Calculated properties

Calculations on the band of the bend of OH bonded to Si (mixed with the motion of the slab's own bonds; Si-O stretch of OH bonded to Si; the higher in wavenumber of 2 such; 3 modes per cell) at the reacting site before the step O-H* + Mo(NtBu)2(NMe2)2 → O-Mo(NtBu)2(NMe2)* + HNMe2 on (101)-oriented alpha-cristobalite SiO2 with 4.9 Q3 Si-OH surface sites per nm² (lateral cell size 1.6 nm²) with rev-vdW-DF2 (remark: such values missed their lab check in r2SCAN+rVV10) yield an intensity-weighted mean harmonic frequency of 969 cm⁻¹. Calculations on the band of the Si-Cl stretch of Cl bonded to Si (mixed with the motion of the slab's own bonds; one mode per cell) at the reacting site after the step Si-H* + HfCl4 → Si-Cl* + HfHCl3 on Si(100)-(2×1):H with one H bonded to each Si of every dimer (lateral cell size 1.2 nm²) with rev-vdW-DF2 (remark: the product may have lower forms) yield a band position (harmonic approximation) of 501 cm⁻¹. Calculations on a N antisite on the Si site (N_Si) in β-Si3N4 (P63/m) (charge 0, C1 symmetry, local vibrational mode: the 2nd highest of 3 found about its light atoms, in a phonon gap) with r2SCAN meta-GGA (remark: its lab check passed, but had no case like this; further local modes may be missing) yield a harmonic wavenumber ν̃ of 790 cm⁻¹, a harmonic wavenumber after ¹⁴N → ¹⁵N isotopic substitution at the defect N atom of 786 cm⁻¹ and a harmonic vibrational wavenumber after ¹⁴N → ¹⁵N isotopic substitution of one N atom 1.46 Å from the defect's N of 780 cm⁻¹.